RbNa2SbCl6 [R3] was studied in r²SCAN+rVV10, where its density of states effective mass for electrons equals 1.6 m₀, its effective conduction band density of states (300 K) equals 5.2e+19 cm⁻³, its CB1–CB2 separation equals 0.23 eV, its effective hole mass equals 19 m₀, its m_h* (DOS) equals 21 m₀ and its effective density of states for holes at T = 300 K equals 2.4e+21 cm⁻³. As2PtTe3Y6 [C2/m] was studied in r²SCAN+rVV10, where its DOS(E_F) equals 0.44 per eV per atom. Br8H2NpTl [P-1] was studied in r²SCAN+rVV10, where its ΔE_f equals -0.90 eV/atom. Within r²SCAN+rVV10, CsHgSbTe3 [Cmc21] is found to have a Cs-site V_zz of 4.12 ×10²¹ V/m², an EFG asymmetry (Cs) of 0.04, an absolute value of eQV_zz/h at the cesium nucleus of 0.342 MHz, a highest nuclear quadrupole resonance frequency of cesium of 0.073 MHz, a Sb-site V_zz of -2.74 ×10²¹ V/m² and an EFG asymmetry (Sb) of 0.31. Within r2SCAN, Li3O3Rh [R-3] is found to have an effective mass of electrons in the (001) plane of 4.0 m₀ and a c-axis electron effective mass of 4.6 m₀. Within r2SCAN, BGeMo2 [P63/mmc] is found to have an energy width ΔE of the hyperbolic window of 0.00 eV and an interband ε_2 averaged over 800–2500 nm of 20. CaMgCo2F8 [Cmmm] was studied in GW (G₀W₀@r²SCAN), where its calculated direct band gap equals 6.63 eV, its calculated electronic band gap E_g with SOC included equals 6.62 eV, its Z_VBM equals 0.76 and its QP renormalization factor Z_CBM equals 0.76. MgRhSn4 [I4/mcm] was studied in r2SCAN, where its ω_p equals 4.26 eV, its rms Fermi velocity ⟨v_F²⟩^(1/2) equals 5.87 ×10⁵ m/s, its λ × ρ_0 equals 17.6 ×10⁻¹⁶ Ω m², its minimum plasma frequency equals 3.39 eV, its plasma frequency along the direction where it is highest equals 5.62 eV and its ρλ product along the best axis equals 11.5 ×10⁻¹⁶ Ω m². Within r2SCAN, F6K2NaPd [I4/mmm] is found to have a separation of the two highest valence bands in the VBM spin channel of 1.12 eV. Within r²SCAN shifted to the HSE06 gap, AlMnO8Pa2 [C2/m] is found to have a long-wavelength index of refraction of 2.11, an optical permittivity ε_opt of 4.46, a RI at 589 nm of 2.17, a long-wavelength refractive-index anisotropy of 0.166, a birefringence (λ = 589 nm) of 0.185 and a constringence of 25. Y3Fe2Si3 [Cmcm] was studied in r2SCAN, where its partial DOS of Y 4d states at E_F per eV and Y atom equals 0.35, its partial DOS of Fe 3d states at E_F per eV and Fe atom equals 0.76 and its partial DOS of Si 3p states at E_F per eV and Si atom equals 0.079. Within HSE06, ThHfN2Se [P21/m] is found to have a calculated bandgap energy of 3.11 eV.